1. 1T-TiTe2 (space group P-3m1), on the lattice of HfTe2: PBE+D3(BJ) density of states N(E) averaged over approximately EF ± 0.2 eV 0.487 states/eV per atom, mean carrier speed at the Fermi energy 3.564 10⁵ m/s, direction-averaged Drude plasma frequency 2.623 eV, ab-plane unscreened plasma frequency 2.834 eV, free-carrier plasma energy in the c direction 2.138 eV, bulk resistivity × MFP, directional mean 30.65 10⁻¹⁶ Ω m²
2. γ-H2Mg (space group No. 60), starting space group Pbcn: DFT-HSE06 calculated band gap 4.73 eV